DFT results

Compound & Space group & System & Theory & Remark & Result & observed \\
\hline
NiAs-type aluminum arsenide & P6$_{3}$/mmc & - & r²SCAN & - & a 3.757 Å; cell parameter along the c axis 5.912 Å; ρ$_{calc}$ 4.684 g/cc; average distance from each atom to its closest neighbor 2.625 Å; mean As–neighbor distance (6 nearest neighbors) 2.625 Å & AlAs (zincblende, F-43m): density = 3.76 g/cm³ (calculated from lattice parameter) \\
AgCd$_{3}$Ca$_{4}$ & Im$\bar{3}$m & - & PBEsol & - & bulk modulus B$_{0}$ 37 GPa & - \\
Al$_{5}$Mn & P6$_{3}$22 & (10$\bar{1}$0)-oriented surface, 4.1 Å thick & r²SCAN & doubtful: it includes the strain energy of another functional's geometry & surface energy per unit area 1.29 J/m^2 & - \\
IrCo$_{3}$Ti$_{4}$Ge$_{4}$ & Pm & - & r²SCAN & - & ΔH$_{f}$ -0.62 eV atom⁻¹ & - \\
Cu$_{3}$Ni$_{3}$S$_{8}$ & R$\bar{3}$m & Au atom occupying a Cu lattice site (Au$_{Cu}$) (6-fold site), sublattice concentration 1/6 & PBEsol & - & substitutional energy 0.64 eV & - \\
Zr$_{2}$O & P312 & - & r²SCAN & - & D(E) averaged from about 0.4 eV below to about 0.4 eV above E$_{F}$ 0.408 states/eV per atom & - \\
6R-tantalum(IV) sulfide & - & C atom occupying a S lattice site (C$_{S}$) (site 3 of 4), sublattice concentration 1/16 & r²SCAN+D3(BJ) & - & substitutional energy 3.32 eV & - \\
CsKPb2Bi2 & Cm & Sn substituting for Bi, 1 in 12 & vdW-DF-cx & - & D(E) averaged from about 0.4 eV below to about 0.4 eV above E$_{F}$ 0.210 states/eV per atom & - \\
Nb$_{2}$Si$_{25}$C$_{27}$ & I$\bar{4}$m2 & intermediate pair & r²SCAN & - & minimum distance between the two niobium atoms 4.428 Å & - \\
gallium(III) arsenide & P4$_{2}$/mnm & Bi atom occupying an As lattice site (Bi$_{As}$), sublattice concentration 1/16 & r²SCAN & - & substitutional energy 1.26 eV & - \\
CoFe$_{2}$ & P$\bar{6}$m2 & Ni atom occupying a Co lattice site (Ni$_{Co}$), 12.5% Ni substitution & PBEsol & doubtful: the cells may be in different spin or electronic states, so their differences needn't come from the stated change & a 2.439 Å; cell parameter along the c axis 11.70 Å; average distance from the dopant site to its 12 nearest neighbors 2.440 Å; ΔV$_{atom}$/V$_{atom}$ 2.154 % & - \\
beta-SeO2 & Pmc21 & Ag substituting for Se (site 2 of 2), 1 in 8 & TASK & - & net magnetic moment of the simulation cell (spin only) 1 μ_B; largest local spin magnetic moment μ$_{spin}$ 0.476 μ_B & - \\
Ti$_{8}$C$_{3}$N$_{5}$ & P$\bar{1}$ & neutral N-on-C antisite defect (N$_{C}$) (site 2 of 2), cell size N$_{atoms}$ = 32 & HISS & - & D(E) averaged from about 0.4 eV below to about 0.4 eV above E$_{F}$ 0.270 states/eV per atom & - \\
Mg$_{3}$S$_{2}$Te & Cm & - & vdW-DF3-opt2 & - & theoretical band gap E$_{g}$ 2.05 eV & - \\
Pd2ZnSi2 & C2/m & - & HSE12 & - & theoretical band gap E$_{g}$ 0.00 eV & - \\
BiSbSe$_{2}$Cl$_{2}$ & Pm & - & MACE-MPA-0+D3(BJ) (machine-learned potential) & - & atomic volume 29.2 Å³ per atom & - \\